{"compound": "bare α-quartz SiO2(0001), closed by siloxane bridges", "system": "band of the rock of CH3 bonded to C (mixed with the rock of CH2 bonded to C and N; the 4th highest in wavenumber of 4 such; 2 modes per cell) at the reacting site after the step Hf(NEtMe)4 → Hf(NEtMe)3* + NEtMe*, 1.4 nm² cell", "method": "r²SCAN+rVV10", "remark": "the product may have lower forms", "participation of the named motion in the band [%]": 46}